At the optB86b-vdW on r2SCAN geometries level, tungsten diffusing interstitially in molybdenum silicide (MoSi$_2$) (I4/mmm) (remark: not checked against measurements) shows an activation energy for migration within the (001) plane of 1.35 eV, an E$_m$ (3D) of 2.58 eV, an E$_{int}$ − E$_{min}$, with E$_{int}$ for the true interstitial and E$_{min}$ for the lowest-energy form, on a host site of 0.08 eV and a direct interstitial hopping barrier (no intermediate substitutional configuration) of 1.27 eV.

At the ωB97M-V//ωB97X-D3(BJ) level, the gas-phase ion-pair formation e⁻ + ZnCl(StBu) → ZnCl⁻ + StBu⁺ (rearranged) + e⁻ (remark: not checked against measurements) shows a 0 K thermochemical limit for the reaction of 7.56 eV.

At the LAK level, yttrium palladium oxide (YPd$_2$O$_4$) (I4$_1$/a) (r2SCAN structure) shows a resistivity–mean free path product for transport along a, constant-λ approximation of 18.7 ×10⁻¹⁶ Ω m², a ρ₀λ product along c (constant mean free path approximation) of 2510 ×10⁻¹⁶ Ω m² and a product of bulk resistivity and electron mean free path ρ$_{0λ}$ (constant λ, conductivity averaged over directions) of 28.0 ×10⁻¹⁶ Ω m².

According to a collision-limit estimate on PBE0-D3(BJ), the gas-phase reaction [Cu(OtBu)]2 → 2 Cu(OtBu) (remark: not checked against measurements) has a log10 of an upper bound on the high-pressure rate constant in s⁻¹ at 200 °C of -5.3, a log10 of an upper bound on the high-pressure rate constant in s⁻¹ at 300 °C of -1.0 and a log10 of an upper bound on the high-pressure rate constant in s⁻¹ at 400 °C of 2.0.

At the transition-state theory on ωB97M-V//r2SCAN+rVV10 (no better than guessing on published processes) level, the initial uptake of dichlorobis(cyclopentadienyl)hafnium with no inhibitor on native tungsten oxide, modeled as amorphous WO$_3$ with 4.1 OH groups per nm², relative to amorphous SiO$_2$ with 4.1 OH groups per nm² (precursor at 10 Pa) (remark: r2SCAN+rVV10 missed its lab check on sticking probabilities; first steps on ideal surfaces, not a film's selectivity; one patch of a glass that a learned potential made; the reference surface relaxed to a lower form; the slab has a lower form; this approach missed its lab check on selectivity; uptake on SiO2 may be too low; uptake on oxidised W may be too low) shows a log10 of the uptake rate on oxidised W over that on SiO$_2$ at 250 °C of -0.2 and a log10 of the uptake rate on oxidised W over that on SiO$_2$ at 350 °C of 0.0.

At the r2SCAN on r2SCAN+rVV10 geometries level, a surface O atom (bonded to 2 Al, and to Si of the adsorbate; 0.4 Å above the adsorbate-free surface's top heavy atom) beside reacted SiMe3(OH) (split into C2H7OSi (on Al and O) and CH3 (on Al)) on Al$_2$O$_3$(0001) (α phase, clean surface) (coverage 0.73 per nm²) (remark: other products may be lower) shows a ground-state q$_{Bader}$(O) of -1.67 e and a Bader charge on O in the core-hole state, including the charge of the hole of -0.97 e.

At the r2SCAN meta-GGA level, an O atom (neighbours Ga at 1.86 Å (which has 4 O), In at 2.07 Å (5 O), In at 2.08 Å (5 O); 3.33 Å from the defect) at an O vacancy holding one H (charge +1; as H on metal; the missing O was bonded to 3 In and 1 Ga; nearest metals In at 2.1 Å, In at 2.4 Å, In at 2.5 Å, Ga at 3.2 Å and Ga at 3.4 Å) in amorphous In-Ga mixed oxide with a molar In-to-Ga ratio of 3:1 (remark: not checked against measurements; a learned potential made the glass; includes a lasting rearrangement of the glass; without the cell's charged background, about 0.2 eV higher per unit of positive charge; with the core hole its sign may differ) shows an O 1s BE shift (initial state only) vs. mean O BE of the defect-free film of 0.23 eV and an initial-state O 1s core-level shift (CLS) from the same atom's binding energy in the pristine structure of -0.40 eV.

According to r2SCAN molecular dynamics, the recoil ejection of SiCl from the surface of (111) face of silicon with one chlorine atom bonded to each outermost atom (kick 25° from the outward normal at a random open azimuth to the group SiCl as a whole, which has 3 Si-Si bonds to the surface and whose Si lies 2.06 Å below the highest atom, 1.15 nm² cell at 0 K, one trajectory after a recoil of 9.819 eV) has an instantaneous restoring force experienced by the SiCl moiety at time 11.27 fs of 3.17 eV/Å, an instantaneous restoring force experienced by the SiCl moiety at time 21.69 fs of 4.06 eV/Å, an instantaneous restoring force experienced by the SiCl moiety at time 37.35 fs of 2.41 eV/Å, an instantaneous restoring force experienced by the SiCl moiety at time 54.16 fs of 1.13 eV/Å, an instantaneous restoring force experienced by the SiCl moiety at time 71.31 fs of 0.68 eV/Å and an instantaneous restoring force experienced by the SiCl moiety at time 92.53 fs of 0.94 eV/Å.

At the rev-vdW-DF2 level, *CH$_2$CH → *CH$_2$C + *H over Mo(110) (remark: not checked against measurements) shows a reaction energy at infinite separation of the adsorbed species of -0.21 eV.

At the LAK with a full core hole on r2SCAN geometries level, an O atom (neighbours Zn at 1.92 Å (which has 4 O), In at 2.03 Å (6 O), In at 2.13 Å (6 O); 3.4 Å from the defect) at an O vacancy (charge 0; the missing O was bonded to 2 In and 2 Zn; nearest metals In at 1.3 Å, In at 1.8 Å, Zn at 2.3 Å, Zn at 2.7 Å and Ga at 3.5 Å) in amorphous In-Ga-Zn oxide (In:Ga:Zn = 2:1:1) (1 eV broadening, energy scale calibrated to ZnO's measured peak) (remark: not checked against measurements; a learned potential made the glass; includes a lasting rearrangement of the glass) shows an O K-edge σ$_{abs}$ at peak 1 of 3 of 0.96 Mb, an O K-edge absorption cross section at the 2nd of 3 peaks of 0.80 Mb and a σ$_{abs}$ at the 3rd of 3 O K-edge peaks of 0.36 Mb.

According to HISS, O interstitial in amorphous InGaZnO$_4$ (cooling rate 270 K/ps) (at a site where it rests at charge 0 as a peroxide ion, with O bonded to Ga at 1.84 Å, Zn at 2.01 Å, and O bonded to In at 2.13 Å, Fermi level at the conduction band minimum, against ½O2) (remark: a learned potential made the glass; not checked against measurements, and a related check on crystals missed; a single hole may be bound too weakly; one site in one model; a lower form of another sort isn't counted) has a defect formation energy, q = -1 of -0.19 eV.

According to ωB97X-D3(BJ), the transition state of the gas-phase reaction HCl + Si(CH3)(OSiH3)3 → CH4 + SiCl(OSiH3)3 (singlet path; second reactant: a molecular model of a methyl; surface modeled: a low-k organosilicate) has an absolute frequency of the imaginary mode of 217 cm⁻¹, a r(H–Si) for the extra bond linking the two reactants of 1.83 Å, a Mayer bond order of the extra hydrogen–silicon bond connecting the two reactant fragments of 0.19 and a total Hirshfeld charge of the reactant 1 fragment of -0.23 e.

At the r2SCAN meta-GGA level, an O atom (neighbours Ga at 1.94 Å (which has 5 O), Zn at 1.95 Å (3 O), Zn at 2.05 Å (5 O), In at 2.23 Å (6 O); 3.09 Å from the defect) at an O vacancy (charge +1; the missing O was bonded to 1 Ga and 3 Zn; nearest metals Zn at 1.8 Å, Zn at 2.1 Å, Zn at 2.3 Å, Ga at 2.7 Å and Zn at 2.9 Å) in amorphous indium gallium zinc oxide with an atomic ratio of In:Ga:Zn = 1:3:6 (remark: not checked against measurements; a learned potential made the glass; this form is never the stable one in HSE06) shows an oxygen-17 isotropic hyperfine coupling (HFC) of -37.7 MHz, a ¹⁷O hyperfine coupling A$_{xx}$ (smallest-magnitude principal value) of -28.9 MHz, a principal ¹⁷O hyperfine coupling constant of intermediate magnitude of -29.2 MHz and a principal ¹⁷O hyperfine coupling constant of largest magnitude of -55.0 MHz.

At the r2SCAN+rVV10 level, polar orthorhombic (Pca21) HfO2 with Ca on 6.25% of the cation sites and Mo on 6.25% of the cation sites (stress-free, one quasi-random Hf28Ca2Mo2O64 cell) (remark: not checked against measurements) shows a mean high-frequency relative permittivity of 4.94.

According to B2GP-PLYP-D3(BJ)//ωB97X-D3(BJ), gaseous PdCp(OH) (name: (cyclopentadienyl)(hydroxo)palladium) (remark: a ground state's spin is unsure) has an E(singlet) − E(triplet) of -0.06 eV.

According to r2SCAN on HSE06 geometries, Mg on C's site in C (Fd-3m) (charge +1, spin 3/2, about Td symmetry) (remark: such values missed their lab check; not corrected for spin contamination; values under 150 MHz may be the supercell's) has a spin-spin dipolar zero-field splitting parameter D of 0.00 MHz and an unsigned ZFS E value (electron spin dipolar term only) of 0.00 MHz.

At the rev-vdW-DF2 level, the HF(a) → F(a) + H(a) dissociation step on the Cu(111) facet (remark: this method missed its lab check) shows an E$_{TS}$ − E$_{IS}$, with the adsorbed reactant as initial state of 0.85 eV and an apparent activation barrier, referenced to the gas-phase reactant of 0.70 eV.

According to DFT (PBEsol), Pb-doped m-Hf$_{0.5}$Zr$_{0.5}$O$_2$ (P21/c), 3.12 cat% Pb, with 1.56% compensating O vacancies (stress-free, one quasi-random Zr16Hf15PbO63 cell) (remark: not checked against measurements) has an energy relative to the polar orthorhombic Pca2_1 phase of -40.6 meV per formula unit.

According to transition-state theory on ωB97M-V//r2SCAN+rVV10, tricarbonyl(trimethylenemethane)ruthenium adsorbed on a full inhibitor layer of butylphosphonic acid (bound by BuPO3H2 + OH* → PC4H10O3* + H2O; 0.7 per nm²) on methylated a-SiO$_2$ (SiOCH model) with 2.8 Si-CH$_3$ and 1.4 OH per nm² (1.45 nm² cell, gas at 10 Pa) (remark: not checked against measurements; one patch of a glass that a learned potential made; the slab may have a lower form; with estimated vibrations) has a base-10 logarithm of the equilibrium fractional coverage of the intact adsorbate at 250 °C, without reactions of -8.2.

According to ωB97M-V//ωB97X-D3(BJ), the gas-phase reaction GaH(PH$_3$)⁻ → GaH⁻ + PH$_3$ (remark: not checked against measurements) has a 0 K dissociation energy of 0.21 eV.

According to a collision-limit estimate on PBE0-D3(BJ), the gas-phase reaction [GaCl2(OiPr)]2 → 2 GaCl2(OiPr) (remark: not checked against measurements) has a log10 of an upper bound on the high-pressure rate constant in s⁻¹ at 200 °C of -4.3, a log10 of an upper bound on the high-pressure rate constant in s⁻¹ at 300 °C of 0.2 and a log10 of an upper bound on the high-pressure rate constant in s⁻¹ at 400 °C of 3.3.

According to transition-state theory on rev-vdW-DF2//r2SCAN+rVV10, the reaction O-H* + Hf(NEtMe)4 → O-Hf(NEtMe)3* + HNEtMe (Hf(NEtMe)4 = tetrakis(ethylmethylamido)hafnium) at a full inhibitor layer of acetic acid (bound by AcOH + OH* → C2H3O2* + H2O; 6.7 per nm²), less one molecule per cell, on amorphous HfO2 with 6.7 OH per nm² (1.19 nm² cell, gas at 10 Pa) (remark: not checked against measurements; a surface atom is drawn up, over an unknown barrier; crowded by its periodic images; from a constrained structure, not a true saddle; one patch of a glass that a learned potential made; the separated products may be too high; the true top may be higher; with estimated vibrations) has a log10 of the net turnover frequency in s⁻¹ at 150 °C, neglecting competing reactions of -10.7, a log10 of the net turnover frequency in s⁻¹ at 250 °C, neglecting competing reactions of -10.1 and a log10 of the net turnover frequency in s⁻¹ at 350 °C, neglecting competing reactions of -9.6.

At the non-spin-polarized r2SCAN+rVV10//rev-vdW-DF2 level, the reaction Ru(chd)* + O* → Ru(cyclo[CH2CHCHCHCHCH])* + OH* on Ru(10-15) (chd: 1,3-cyclohexadiene) (remark: the same calculation in rev-vdW-DF2 missed its lab check; these minima needn't be the lowest) shows an E$_{TS}$ − E$_{min}$, with min the local minimum just before the transition state of 0.648 eV and an E$_{TS}$ − E(local minimum just after the TS) of 0.321 eV.

According to HSE06 on r2SCAN geometries, an O atom (bonded to 3 In and 1 Ga at 1.84 to 2.32 Å) (the lower in coupling of 2 such) in amorphous indium gallium zinc oxide with an atomic ratio of In:Ga:Zn = 10:1:1 (defect-free, quenched sample 1) (remark: such values missed their lab check; a learned potential made the glass) has a ¹⁷O quadrupolar coupling constant C_Q of -2.76 MHz.